When Li3PO2S2 [Pbca] is calculated with r2SCAN+rVV10, the net magnetization is 0.00 μB/atom.
We ran DFT-HSE06 on SrMgSn2O6 [C2/m] and found that its net magnetization is 0.00 μB/atom.
When Na2MgGeO4 [I-4] is calculated with DFT-PBEsol, the net magnetization is 0.00 μB/atom.
We ran DFT-r2SCAN on zirconium silicon sulfide [I4/mmm] and found that its net magnetization is 0.00 μB/atom.
When thallium perrhenate [I4_1/a] is calculated with DFT-r2SCAN, the net magnetization is 0.00 μB/atom.
We ran optB86b-vdW on AgBrF [P4/mmm] and found that its net magnetization is 0.00 μB/atom.
When Ca5TlGe2 [I4/mcm] is calculated with DFT-PBE, the net magnetization is 0.00 μB/atom.
When NaLi3SiO4 [P4_2/m] is calculated with DFT-r2SCAN, the net magnetization is 0.00 μB/atom.
When SrMg5Sb2As2 [P-3m1] is calculated with DFT-r2SCAN, the net magnetization is 0.00 μB/atom.
When SrCo2Ge2 [I4/mmm] is calculated with DFT-r2SCAN, the net magnetization is 0.00 μB/atom.
When CsZn2AsH2 [P-3m1] is calculated with r2SCAN+rVV10, the net magnetization is 0.00 μB/atom.
We ran DFT-r2SCAN on TlPb2Te2Br [I4/mmm] and found that its net magnetization is 0.00 μB/atom.
When Ba2Ti2SiO8 [Pc] is calculated with PBE0, the net magnetization is 0.00 μB/atom.
We ran r2SCAN+rVV10 on calcium hydroxide-II and found that its net magnetization is 0.00 μB/atom.
We ran DFT-HSE06 on potassium aurate [Cmcm] and found that its net magnetization is 0.00 μB/atom.
We ran DFT-PBEsol on Y2PdCd [Fm-3m] and found that its net magnetization is 0.00 μB/atom.
When lithium orthoniobate [P-1] is calculated with r2SCAN+rVV10, the net magnetization is 0.00 μB/atom.
When NaTl3 [P6/mmm] is calculated with DFT-r2SCAN, the net magnetization is 0.00 μB/atom.
We ran DFT-r2SCAN on ZrIn [P4/mmm] and found that its net magnetization is 0.00 μB/atom.
We ran DFT-PBEsol on CsYbAuHg3 [P3m1] and found that its net magnetization is 0.00 μB/atom.
We ran r2SCAN+rVV10 on CsInSBr2 [Pnma] and found that its net magnetization is 0.00 μB/atom.
We ran DFT-HSE06 on Li2ZnGe [F-43m] and found that its net magnetization is 0.00 μB/atom.
We ran r2SCAN+rVV10 on vanadium pentoxide [Cmm2] and found that its net magnetization is 0.00 μB/atom.
When cesium pyrosulfate [P1] is calculated with DFT-PBEsol, the net magnetization is 0.00 μB/atom.